{"formula": "Ba3Y4O9", "sg": "R3, no. 146", "xc": "PBEsol", "average volume per atom [Å³/atom]": 16.7}
{"formula": "TiNiO3", "sg": "R3c, no. 161", "xc": "r²SCAN", "remark": "not the ground state", "formation enthalpy [eV per atom]": -2.51, "measured": "TiNiO3 (R-3): formation enthalpy = -1202.4 kJ/mol, or -2.4924 eV/atom (298 K)"}
{"formula": "LaBrI2", "sg": "P2_1/m, no. 11", "xc": "r2SCAN+D4", "remark": "doubtful: it includes the strain energy of another functional's geometry", "formation enthalpy [eV per atom]": -2.19}
{"formula": "ZrNb3CN3", "sg": "P3m1, no. 156", "case": "neutral C vacancy defect, 32 atoms/cell", "xc": "r2SCAN+D3(BJ)", "density of states within about 0.4 eV of the Fermi energy [states/eV per atom]": 0.358}
{"formula": "Rb2PdSe2", "sg": "Immm, no. 71", "case": "(100) slab, 5.7 Å slab", "xc": "r²SCAN", "surface energy σ [J m⁻²]": 0.68}
{"formula": "V3AgS6", "sg": "R-3, no. 148", "case": "(11-20) slab, 10.9 Å slab", "xc": "rMS-RPBEl", "work function Φ [eV]": 5.50}
{"formula": "Fe2PdAl2B2", "sg": "Cmmm, no. 65", "xc": "PBEsol", "total magnetic moment per atom [μB/atom]": 0.28}
{"formula": "BaMgAgGa", "sg": "R3m, no. 160", "case": "neutral Mg on the Ba site, 32 atoms/cell", "xc": "r²SCAN", "density of states within about 0.4 eV of the Fermi energy [states/eV per atom]": 0.486}
{"formula": "TiSnPtSe6", "sg": "P312, no. 149", "case": "two-dimensional crystal, N = 4 layers", "xc": "HSE06", "theoretical energy band gap [eV]": 1.01}
{"formula": "RuPdGaAl", "sg": "Pmmm, no. 47", "case": "Hg substituting for Ga, 1-in-8 replacement", "xc": "PBEsol", "energy of substitution [eV]": 1.66}
{"formula": "MgAg2TeSe4", "sg": "Imma, no. 74", "case": "neutral Se on the Ag site (site 1 of 2), 32-site supercell, all Δμ = 0 relative to the elemental phases", "xc": "HSE06", "remark": "doubtful: it includes the strain energy of another functional's geometry", "formation energy [eV]": 0.74}
{"formula": "TiTa2Ge6", "sg": "C222, no. 21", "case": "(001) slab, 13.5 Å slab", "xc": "HSE06", "density of states within about 0.2 eV of the Fermi energy [states/eV per atom]": 0.529}
{"formula": "Rh4Ni3Ge", "sg": "I4/mmm", "case": "(100) surface, 3.8 Å film", "xc": "vdW-DF-C09", "remark": "doubtful: it includes the strain energy of another functional's geometry", "surface energy σ [J m⁻²]": 2.60}
{"formula": "Ca5Au2", "sg": "C2/c, no. 15", "xc": "TASK", "theoretical energy band gap [eV]": 0.00}
{"formula": "TaMoS4", "sg": "P-6m2, no. 187", "xc": "SCAN", "density of states within about 0.4 eV of the Fermi energy [states/eV per atom]": 0.336}
{"formula": "YHf5N6", "sg": "C2/m, no. 12", "case": "neutral Hf vacancy defect (site 2 of 3), 36-site supercell, all Δμ = 0 relative to the elemental phases", "xc": "PBEsol", "remark": "doubtful", "formation energy [eV]": 2.40}